## CoFe in P-6m2, (11-20) surface, 7.3 Å film
GGA-PBEsol results
work function: 4.18 eV

## cubic Li3Bi in Fm-3m, neutral Bi vacancy, 32-atom cell
LDA results
remark: doubtful: the moment doesn't fit the electron count, so bands are partly filled on this k-mesh
total spin moment per cell: 0.526 μB
largest single-site spin moment (m_max): 0.015 μB